r²SCAN+rVV10 with spin-orbit coupling gives Cs2AuBi [Cmcm] (element: Bi) a principal EFG component V_zz at Bi of -41.86 10²¹ V/m², a Bi quadrupolar asymmetry parameter η_Q of 0.05, a quadrupolar coupling constant C_Q of ²⁰⁹Bi of 427.1 MHz and a highest ²⁰⁹Bi NQR frequency of 71.2 MHz.